| Compound | Case | Theory | Remark | ν_O-H (harmonic) [cm-1] | d_O-H [angstrom] | QB(H) [e] |
|---|---|---|---|---|---|---|
| low-density a-InGaZnO4 (4.75 g/cm³) with interstitial H | charge state q = +1, hydroxyl with r(O–Zn) = 2.03, 2.09 Å, r(O–In) = 2.15 Å and r(H···O) = 1.85 Å to the next O | DFT-r2SCAN | a learned potential made the glass; this method's wavenumbers just missed their lab check | 3455 | 0.980 | 0.62 |